baddeleyite-type HfO$_{2}$, defect pair of Ti incorporated on the Hf sublattice and Zr incorporated on the Hf sublattice, charge -2, spin 1, about C1 symmetry, nucleus: O with 3 Hf at 2.09 to 2.18 Å and 1 Ti at 2.29 Å, 2.29 Å from the atom with the most spin
functional: PBEsol on HSE06 geometries
isotropic ¹⁷O hyperfine coupling a: 1.98 MHz
axial ¹⁷O hyperfine coupling b (A∥ = a + 2b): 0.60 MHz
quadrupole coupling eQVzz/h of ¹⁷O: -0.83 MHz
net spin on the atom (in its Voronoi cell): 0.030 electrons

corundum (Al$_{2}$O$_{3}$), defect pair of N incorporated on the O sublattice and Zr incorporated on the Al sublattice, charge -1, spin 1/2, about C1 symmetry, nucleus: O with 3 Al at 1.80 to 1.95 Å and 1 Zr at 2.09 Å, 2.09 Å from the atom with the most spin
functional: DD-PBE0 on HSE06 geometries
isotropic ¹⁷O hyperfine coupling a: -1.24 MHz
axial ¹⁷O hyperfine coupling b (A∥ = a + 2b): -6.43 MHz
quadrupole coupling eQVzz/h of ¹⁷O: 2.29 MHz
net spin on the atom (in its Voronoi cell): 0.070 electrons